DFT results

We ran DFT-r2SCAN on Co4Ga4Ge (space group R-3m) and found that its volume per atom is 12 A^3/atom.
When Ti3Zn2B5 (space group R-3m, rhombohedral) is calculated with DFT-PBE, the E_form is -0.8 eV atom⁻¹.